Task: estimate the r2SCAN on r2SCAN+rVV10 geometries result for an N atom (in C12H29N3Ta; bonded to C and Ta) of the adsorbed product of the step O-H* + Ta(NtBu)(NEt2)3 → O-Ta(NtBu)(NEt2)2* + HNEt2 on hydroxylated (001) surface of monoclinic HfO2 with 7.6 bridging OH groups per nm² (surface coverage 0.95 nm⁻²) (remark: the product may have lower forms).
Answer: Bader charge of N (ground state) -1.23 e, Bader charge of N (with the core hole, counting its charge) -1.12 e and adsorbate's gain of Bader electrons with the core hole (which overstates the charge transfer) 0.21